DFT results

the reaction CO2* → CO* + O* on Ir(111) precovered with 3.9 CH per nm², 1.03 nm² cell by harmonic transition-state theory on r2SCAN+rVV10//rev-vdW-DF2 (remark: the same calculation in rev-vdW-DF2 missed its lab check on clean surfaces' barriers) -> log₁₀ of the forward rate constant kf (s⁻¹) at 200 °C 3.5, log₁₀ of the forward rate constant kf (s⁻¹) at 300 °C 4.7, log₁₀ of the forward rate constant kf (s⁻¹) at 400 °C 5.6, log10 of the reverse rate constant in s⁻¹ at 300 °C, per site at unit coverages 2.0, log10 of the reactive sticking probability at 300 °C, assuming no blocking by the layer -6.8
α-quartz SiO2 (P3221), F on O's site next to Zr on Si's site, charge +1 by DFT (r2SCAN) (remark: such values missed their lab check) -> initial-state O 1s BE shift vs. pristine bulk (one atom, 1.8 Å from defect center) 0.50 eV, initial-state ΔEB(O 1s), defective minus perfect crystal, for a single atom 1.9 Å from the defect centre (lower signed value of 2 site types there) 0.57 eV, O 1s BE(defective) − BE(pristine), initial state only, single atom, higher-valued of 2 kinds of site at 1.9 Å from the defect centre 0.64 eV, initial-state Si 2p BE shift vs. pristine bulk (one atom, 3.0 Å from defect center) 0.78 eV, initial-state ΔEB(Si 2p), defective minus perfect crystal, for a single atom 3.3 Å from the defect centre (lower signed value of 2 site types there) 0.54 eV, Si 2p BE(defective) − BE(pristine), initial state only, single atom, higher-valued of 2 kinds of site at 3.3 Å from the defect centre 0.71 eV
2H-aluminum nitride, point defect P_N, charge +1, spin 1/2, about C3v symmetry, nucleus: Al with 4 N at 1.88 to 1.90 Å, 3.63 Å from the atom with the most spin, mean of 6 alike by hybrid DFT (HSE06) (remark: the isotropic part lacks core polarization) -> isotropic component of the aluminum-27 hyperfine interaction -1.89 MHz, axial part b of the aluminum-27 hyperfine interaction (A∥ = A_iso + 2b) 0.30 MHz
gas-phase dissociative ionization e⁻ + PH(OMe) → PH + OCH3⁺ (rearranged) + 2 e⁻ by CCSD(T)//ωB97X-D3(BJ) (remark: not checked against measurements) -> thermodynamic threshold (T = 0 K) 10.46 eV